Within HSE06 hybrid DFT, a slab cut parallel to the (010) plane of InTi₄ (~8 Å thick ({001} of the parent tetragonal lattice)) is found to have a calculated electronic band gap of 0.0 eV.
the Sn₂In₂Ag(110) surface [I4mm] (11.5 Å thick film) was studied in GGA-PBEsol (remark: doubtful: the cells may differ in a second way, such as a distortion that only some of them made, so their differences needn't come from the stated change), where its surface energy per unit area equals 0.5 J/m2.
MgPbSnSe3 [P3m1] was studied in GGA-PBEsol, where its E_form equals -0.7 eV atom⁻¹.
Within PET-OMat-S (machine-learned potential), the AuMg₂BaSi(100) surface [I4mm] (4.5 Å thick film) is found to have a surface energy per unit area of 0.7 J/m2.
GaIrO₄ [I4₁md] was studied in HSE06 hybrid DFT (remark: doubtful: the average over energy may be far from the value at the Fermi level itself, and can even change the other way), where its electronic DOS in a window of about ±0.4 eV centered on the Fermi energy equals 0.178 states/eV per atom.
Within GGA-PBEsol, a slab cut parallel to the (001) plane of Ni₂Pt (thickness ≈ 11 Å, Cu substituted for the outermost Ni) is found to have a work function φ of 5.3 eV.
Within vdW-DF, Si_Au⁰ in AuYLaSi₃ [Fmmm] (24-atom simulation cell) is found to have an electronic DOS in a window of about ±0.4 eV centered on the Fermi energy of 0.367 states/eV per atom.
Within HSEsol, the (100) surface of BaMn2Ge2 [I4/mmm] (6.0 Å film) is found to have a calculated electronic band gap of 0.0 eV.
A neutral Sn vacancy (site 2 of 2) in Y8InSn5 [I-4] (28-atom cell) was studied in r2SCAN meta-GGA, where its average outward breathing displacement of the defect's nearest neighbours equals 0.048 Å and its max. displacement of host atoms equals 0.167 Å.
CuNi₃Fe₂ [P4/mmm] was studied in r2SCAN+rVV10, where its electronic DOS in a window of about ±0.2 eV centered on the Fermi energy equals 0.647 states/eV per atom, its electron spin polarization in an energy window around E_F equals -58.15 % and its maximum site-projected spin moment equals 2.969 μB.
Zn₅Mg₂O₇ [C2/m] was studied in r2SCAN0, where its calculated widest band gap in the vicinity of the Fermi level equals 4.529 eV and its calculated energy gap between occupied and unoccupied states equals 4.529 eV.
Within r2SCAN meta-GGA, the Au₅Sc(101̄0) surface [P6̄2m] (17.3 Å thick film) is found to have a work function φ of 4.7 eV.